Simulation summary

compound, case, method, remark, result
4H-SiC, "Sc_Si–Be_Si complex, lowest formation energy configuration for each q", DD-r2SCAN, not checked against measurements, "relaxation volume (charge state -2, electron reservoir at the VBM) 8.1 Å³; relaxation volume for q = -2, EF at the CBM 7.1 Å³; dΔE_f/dε for (001) in-plane biaxial strain (positive in tension), q = -2, εF = 0 at the VBM -250 meV/%; rate of change of the formation energy with uniaxial-stress tensile strain along [100], q = -2, Fermi energy at the valence band edge, lowest value over orientations -100 meV/%; strain coefficient of the formation energy (tension positive) for uniaxial loading along [100] with free lateral relaxation, most positive over orientations, charge -2, Fermi level at EV -99 meV/%"
monoclinic HfO2, "Nb_Hf–Lu_Hf complex, lowest formation energy configuration for each q", r2SCAN, not checked against measurements, "relaxation volume ΔV_rel of the 0 charge state 1.3 Å³; formation energy sensitivity to equibiaxial tensile strain in the (001) plane for the defect with charge 0, ∂E_form/∂ε -20 meV/%; strain derivative of the defect formation energy under uniaxial tension along [100], charge state 0 -6 meV/%"
beta-Ga2O3, "Li_i–Fe_Ga complex, lowest formation energy configuration for each q", r2SCAN, the pair may not be bound; not checked against measurements, "relaxation volume (charge state +2, electron reservoir at the VBM) 5.4 Å³; relaxation volume for q = +2, EF at the CBM 19.9 Å³"